First-principles data

| Formula | System | Method | Remark | Result |
|---|---|---|---|---|
| polar orthorhombic (Pca21) HfO2 with Mo on 6.25% of the cation sites and compensating vacancies on 3.12% of the cation sites | stress-free, one quasi-random Hf29Mo2O64 cell | r2SCAN+rVV10 | - | density 10.074 g/cm³; effective polar phonon frequency 299 cm-1 |
| dissociative ionization of gaseous C2F5I into CF2ICF2 + F⁺ + 2 e⁻ by electron impact | parent molecule: pentafluoroiodoethane | r2SCAN-D4//ωB97X-D3(BJ) | - | thermochemical threshold energy at 0 K 22.57 eV |
| T-phase (P4mm) KNbO3 (001) layer between two grounded Rh (001) contacts | 17 cation planes thick, ending in NbO2, fcc Rh strained to fit the film, abrupt single-domain model | PBEsol on r2SCAN+rVV10 geometries | the same calculation in r2SCAN+rVV10 missed its lab check; sensitive to the k-mesh; carriers spilled into the film in r2SCAN+rVV10, so barriers and fields reflect a pinned band edge, not the interface; includes any change in the interface's bonding | change in the electron barrier on polarization switching (pointing away from the electrode minus toward it) 0.53 eV |
| transition state in the aqueous cleavage of the In-N bond of [In(OH)3-NH2]⁻ (a cluster model of InN in an alkali) by water | 3 further explicit waters, in pure water, hydrolysis; at this point: In-N breaks | B3LYP-D4/C-PCM | - | In-N distance (bond to the leaving group) 3.148 Å; magnitude of the imaginary frequency 119 cm-1 |